## Co3Ni2Ag in P-6m2, (11-20) surface, 6.4 Å film
HISS results
remark: doubtful: the cells may be in different spin or electronic states, so their differences needn't come from the stated change
total magnetic moment per atom: 1.31 μB/atom

## Cu₃Co₃Ta₂ in #8, (010)-oriented surface, 3.6 Å film
HISS results
total magnetic moment per atom: 0.29 μB/atom

## NpCl₃ in #176, (0001)-oriented surface, 6.3 Å film
PBEsol results
total magnetic moment per atom: 1.00 μB/atom

## TaNbCo4Al2 in P4/mmm
LAK results
total magnetic moment per atom: 0.50 μB/atom

## NiEuSi₂ in #63, (001)-oriented surface, 4.0 Å film
r²SCAN results
remark: not the ground state
total magnetic moment per atom: 1.86 μB/atom

## Hf6Fe5Ni in Immm, (001) surface, 6.6 Å film
HISS results
remark: doubtful
total magnetic moment per atom: 0.55 μB/atom

## TaCo2Ni in I-4m2
LDA results
total magnetic moment per atom: 0.34 μB/atom

## MnTaGe in #189, (10-10)-oriented surface, 5.6 Å film
HSE12s results
remark: doubtful: the result may owe much to the strain of another method's geometry
total magnetic moment per atom: 1.04 μB/atom